| crystal | symmetry | system | functional | remark | computed Eg (direct) [eV] |
|---|---|---|---|---|---|
| Al6P2AsSb3 | P3m1, No. 156 | (11-20) biaxial strain, ε = -1.5% | optB88-vdW | doubtful: the gap is so narrow that the bands may be crossed or inverted | 0.134 |
| CuYCl4 | I-4, No. 82 | - | HSE06 hybrid DFT | - | 4.590 |